compound  symmetry  system  method  remark  result
Pd₅Pb  P3̄m1  (0001) facet, slab: large  RPBE  -  adsorption energy of H by RPBE -0.49 eV; adsorption energy of S by RPBE -0.89 eV; adsorption energy of H less that of S by RPBE 0.40 eV
Ni₂GaSi₃  R3m  (0001) facet, slab: large  RPBE  -  adsorption energy of H by RPBE -0.14 eV; adsorption energy of CO by RPBE -0.42 eV; adsorption energy of H less that of CO by RPBE 0.28 eV
lanthanum nickel dicarbide  Amm2  (111) facet  RPBE  -  adsorption energy of H by RPBE -1.09 eV
Rh5Pt2  R-3m  (0001) surface  RPBE  -  adsorption energy of H by RPBE -0.13 eV
SrRu₂P₂  I4/mmm  (001) facet, slab: large  RPBE  -  adsorption energy of H by RPBE 0.25 eV
RhZnSb  F4̄3m  (111) facet  RPBE  -  adsorption energy of H by RPBE -0.01 eV
α-selenium nitride  -  (100) facet  RPBE  -  adsorption energy of H by RPBE -0.09 eV
Re₂OsGeAs₆  I4/mmm  (112) facet  RPBE  -  adsorption energy of H by RPBE -0.08 eV
NiCu₁₆ZnGe₆  Pm  (001) facet  RPBE  -  adsorption energy of H by RPBE -0.16 eV
Cu₂₄AsSe₁₁  P1  (001) facet, slab: large  RPBE  relaxed again to a volume 9% larger than its try's  adsorption energy of H by RPBE 0.71 eV; adsorption energy of CO by RPBE -0.35 eV; adsorption energy of H less that of CO by RPBE 1.06 eV
Li₄Pd₂SnGe  R3m  (011̄2) facet  RPBE  -  adsorption energy of H by RPBE -0.28 eV
WCo  P6₃/mmc  (101̄0) facet  RPBE  -  adsorption energy of H by RPBE -0.89 eV
CuGe₃SbTe  P3m1  (0001) facet, slab: large  RPBE  relaxed again to a volume 9% larger than its try's  adsorption energy of H by RPBE 0.93 eV; adsorption energy of CO by RPBE -0.65 eV; adsorption energy of H less that of CO by RPBE 1.58 eV
Y₅Rh₂Te₂  Cmce  (100) facet  RPBE  -  adsorption energy of H by RPBE -0.52 eV; adsorption energy of CH3 by RPBE 0.52 eV; adsorption energy of H less that of CH3 by RPBE -1.04 eV
RhPt₃Sb₄  P3̄m1  slab: large  RPBE  -  adsorption energy of H by RPBE -0.10 eV
RhPdAuIn2  P2/m  (001) surface  RPBE  -  adsorption energy of H by RPBE 0.16 eV